Computed values

| Compound | Symmetry | Theory | Result |
|---|---|---|---|
| NiMo2O7 | P-1, triclinic | r2SCAN+U+rVV10 | density 4.17 g/cm³; energy above competing phases 48 meV/atom |
| MnInO(AsO4) | C2/c, monoclinic | r2SCAN+U+rVV10 | density 5.19 g/cm³; energy above competing phases 24 meV/atom |
| CoIr2S5 | P-1, triclinic | r2SCAN+rVV10 | density 8.35 g/cm³; energy above competing phases 92 meV/atom; cohesive energy 4.89 eV/atom; states at Fermi level 0.25 per eV per atom |
| ZnMnCrTe3 | I4mm, tetragonal | r2SCAN+rVV10 | density 6.53 g/cm³; energy above competing phases 136 meV/atom; cohesive energy 3.10 eV/atom; states at Fermi level 0.22 per eV per atom |
| La2PdIrO6 | C2/c | r2SCAN | density 8.27 g/cm³; energy above competing phases 126 meV/atom; cohesive energy 5.79 eV/atom |
| Ca6BiO8 | Fm-3m, cubic | r2SCAN | density 4.29 g/cm³; energy above competing phases 51 meV/atom; cohesive energy 5.27 eV/atom; states at Fermi level 0.21 per eV per atom |
| Lu12VMo4ReFe18 | P-3m1 | r2SCAN | density 10.46 g/cm³; cohesive energy 4.77 eV/atom; states at Fermi level 0.728 per eV per atom |
| In2SiTe5 | Cmc2_1, orthorhombic | r2SCAN+rVV10 | density 5.38 g/cm³; energy above competing phases 46 meV/atom; cohesive energy 3.10 eV/atom |